{"compound": "Ba₂ZrNbO₆", "space_group": "No. 225", "system": "under an applied pressure of 4 GPa", "method": "HSEsol", "electronic DOS in a window of about ±0.2 eV centered on the Fermi energy [states/eV per atom]": 0.185}
{"compound": "SnCd₃SSe₃", "space_group": "No. 160", "method": "GGA-PBEsol", "electronic DOS in a window of about ±0.2 eV centered on the Fermi energy [states/eV per atom]": 0.132}
{"compound": "Ni₆GaAs", "space_group": "No. 123", "method": "HSE06 hybrid DFT", "electronic DOS in a window of about ±0.2 eV centered on the Fermi energy [states/eV per atom]": 0.417}
{"compound": "TiMo2Ru3", "space_group": "P4/mmm", "method": "HSEsol", "electronic DOS in a window of about ±0.2 eV centered on the Fermi energy [states/eV per atom]": 0.685}
{"compound": "HfAg₃S₄", "space_group": "No. 215", "method": "PBEsol+SOC", "electronic DOS in a window of about ±0.2 eV centered on the Fermi energy [states/eV per atom]": 0.793}
{"compound": "Sc₃Zr", "space_group": "No. 65", "method": "LDA (VWN)", "electronic DOS in a window of about ±0.2 eV centered on the Fermi energy [states/eV per atom]": 1.724, "mean magnitude of the group velocity on the Fermi surface [10⁵ m/s]": 2.058}
{"compound": "AgCu₂Al", "space_group": "No. 119", "method": "OFR2", "electronic DOS in a window of about ±0.2 eV centered on the Fermi energy [states/eV per atom]": 0.313, "mean magnitude of the group velocity on the Fermi surface [10⁵ m/s]": 9.867}
{"compound": "HfRuRhIn", "space_group": "No. 216", "method": "rSCAN", "electronic DOS in a window of about ±0.2 eV centered on the Fermi energy [states/eV per atom]": 0.118}
{"compound": "CoFeB₂", "space_group": "No. 38", "method": "rMS-RPBEl", "remark": "doubtful", "electronic DOS in a window of about ±0.2 eV centered on the Fermi energy [states/eV per atom]": 0.371, "mean magnitude of the group velocity on the Fermi surface [10⁵ m/s]": 2.441, "near-E_F spin polarization [%]": 30.45, "max. atomic spin moment m_s [μ_B]": 1.012}
{"compound": "ordered Hf₀.₅Ti₀.₅Ga", "space_group": "No. 123", "method": "HISS", "electronic DOS in a window of about ±0.2 eV centered on the Fermi energy [states/eV per atom]": 0.423, "mean magnitude of the group velocity on the Fermi surface [10⁵ m/s]": 6.115}
{"compound": "ordered AgTe₀.₅S₀.₅", "space_group": "No. 36", "method": "r2SCAN meta-GGA", "electronic DOS in a window of about ±0.2 eV centered on the Fermi energy [states/eV per atom]": 0.103, "G_Hill [GPa]": 9.46, "Hill-averaged Young's modulus [GPa]": 26.42, "Poisson's ratio (Voigt–Reuss–Hill average)": 0.396, "aggregate compressional wave velocity V_P [km/s]": 2.963, "speed of sound (shear waves, polycrystal) [km/s]": 1.230}
{"compound": "W₃Ag", "space_group": "No. 71", "method": "HSE06 hybrid DFT", "electronic DOS in a window of about ±0.2 eV centered on the Fermi energy [states/eV per atom]": 0.514, "mean magnitude of the group velocity on the Fermi surface [10⁵ m/s]": 4.996}
{"compound": "Nb₂Pt", "space_group": "No. 140", "system": "under an applied pressure of 12 GPa", "method": "AM05", "electronic DOS in a window of about ±0.2 eV centered on the Fermi energy [states/eV per atom]": 0.933}
{"compound": "Y₂LaNi", "space_group": "No. 99", "method": "HISS", "electronic DOS in a window of about ±0.2 eV centered on the Fermi energy [states/eV per atom]": 1.098, "mean magnitude of the group velocity on the Fermi surface [10⁵ m/s]": 3.162}
{"compound": "MoRuAl", "space_group": "No. 107", "method": "r2SCAN meta-GGA", "electronic DOS in a window of about ±0.2 eV centered on the Fermi energy [states/eV per atom]": 0.490, "mean magnitude of the group velocity on the Fermi surface [10⁵ m/s]": 4.572, "Drude ħω_p (rms average over x, y and z) [eV]": 4.694, "basal-plane Drude plasma energy ħω_p [eV]": 4.768, "bare c-axis plasma frequency ω_p,c [eV]": 4.543, "direction-averaged ρλ [10⁻¹⁶ Ω m²]": 11.88}
{"compound": "BaScO₃", "space_group": "No. 221", "method": "LDA (VWN)", "electronic DOS in a window of about ±0.2 eV centered on the Fermi energy [states/eV per atom]": 1.090}
{"compound": "Pt₅Au", "space_group": "No. 123", "system": "-1.2% (001) biaxial strain", "method": "optB88-vdW", "electronic DOS in a window of about ±0.2 eV centered on the Fermi energy [states/eV per atom]": 1.510, "mean in-plane stress σ_∥ (positive = tensile) [GPa]": -2.245}
{"compound": "Sc₄P₃Se", "space_group": "No. 139", "method": "r2SCAN meta-GGA", "electronic DOS in a window of about ±0.2 eV centered on the Fermi energy [states/eV per atom]": 0.229}
{"compound": "TiAl₂", "space_group": "No. 191", "method": "r2SCAN meta-GGA", "electronic DOS in a window of about ±0.2 eV centered on the Fermi energy [states/eV per atom]": 0.884, "mean magnitude of the group velocity on the Fermi surface [10⁵ m/s]": 2.878}
{"compound": "Ag₄CuGaAs", "space_group": "No. 123", "system": "same cell size and shape as Pd₄CuGaAs", "method": "DFT-LDA", "electronic DOS in a window of about ±0.2 eV centered on the Fermi energy [states/eV per atom]": 0.292}
{"compound": "NdInOSe2", "space_group": "P4/nmm", "method": "HSE06 hybrid DFT", "electronic DOS in a window of about ±0.2 eV centered on the Fermi energy [states/eV per atom]": 0.648, "near-E_F spin polarization [%]": 100, "max. atomic spin moment m_s [μ_B]": 2.916}
{"compound": "IrAg2Cu3", "space_group": "P2/m", "method": "HSE06 hybrid DFT", "electronic DOS in a window of about ±0.2 eV centered on the Fermi energy [states/eV per atom]": 0.392}
{"compound": "LaY₃Sb₂Se₂", "space_group": "No. 6", "system": "-1.5% (100) biaxial strain", "method": "GGA-PBEsol", "electronic DOS in a window of about ±0.2 eV centered on the Fermi energy [states/eV per atom]": 0.410, "E_strain [meV/atom]": 3.609, "mean in-plane stress σ_∥ (positive = tensile) [GPa]": -1.454}
{"compound": "Ti₃MoN₄", "space_group": "No. 187", "system": "same cell size and shape as W₃MoN₄", "method": "LAK", "electronic DOS in a window of about ±0.2 eV centered on the Fermi energy [states/eV per atom]": 0.601}
{"compound": "ZrTiTe4", "space_group": "C2/m", "system": "at 2 GPa", "method": "vdW-DF3-opt1", "electronic DOS in a window of about ±0.2 eV centered on the Fermi energy [states/eV per atom]": 0.389}
{"compound": "Li₂PdIn", "space_group": "No. 216", "method": "DFT-LDA", "electronic DOS in a window of about ±0.2 eV centered on the Fermi energy [states/eV per atom]": 0.361, "mean magnitude of the group velocity on the Fermi surface [10⁵ m/s]": 8.979}
{"compound": "FeBi2", "space_group": "Pnnm", "method": "HSE06 hybrid DFT", "remark": "doubtful: the cell isn't fully relaxed", "electronic DOS in a window of about ±0.2 eV centered on the Fermi energy [states/eV per atom]": 0.269, "near-E_F spin polarization [%]": 51.98, "max. atomic spin moment m_s [μ_B]": 3.126}
{"compound": "TiGaSi", "space_group": "No. 63", "system": "uniaxial strain ∥ [010]: +1.6%", "method": "r2SCAN meta-GGA", "electronic DOS in a window of about ±0.2 eV centered on the Fermi energy [states/eV per atom]": 0.493, "E_strain [meV/atom]": 1.789, "applied uniaxial stress (σ > 0 for tension) [GPa]": 2.361}
{"compound": "FeCu₄S₄", "space_group": "No. 121", "system": "uniaxial strain ∥ [001]: +3%", "method": "HISS", "electronic DOS in a window of about ±0.2 eV centered on the Fermi energy [states/eV per atom]": 0.266, "near-E_F spin polarization [%]": 89.39, "max. atomic spin moment m_s [μ_B]": 3.703, "E_strain [meV/atom]": 2.828, "applied uniaxial stress (σ > 0 for tension) [GPa]": 1.764}
{"compound": "Fe2InB2", "space_group": "Cmmm", "method": "DFT-LDA", "remark": "not the ground state", "electronic DOS in a window of about ±0.2 eV centered on the Fermi energy [states/eV per atom]": 0.721, "near-E_F spin polarization [%]": -19.22, "max. atomic spin moment m_s [μ_B]": 0.899}
{"compound": "TiPd7", "space_group": "Fm-3m", "system": "+3% biaxial strain in the (001) plane", "method": "GGA-PBEsol", "electronic DOS in a window of about ±0.2 eV centered on the Fermi energy [states/eV per atom]": 1.042, "E_strain [meV/atom]": 12.80, "mean in-plane stress σ_∥ (positive = tensile) [GPa]": 4.716}
{"compound": "NbIrCuPt", "space_group": "Pmmm", "method": "GGA-PBEsol", "electronic DOS in a window of about ±0.2 eV centered on the Fermi energy [states/eV per atom]": 0.903, "mean magnitude of the group velocity on the Fermi surface [10⁵ m/s]": 3.213, "G_Hill [GPa]": 74.87, "Hill-averaged Young's modulus [GPa]": 205.1, "Drude ħω_p (rms average over x, y and z) [eV]": 5.009, "direction-averaged ρλ [10⁻¹⁶ Ω m²]": 8.025}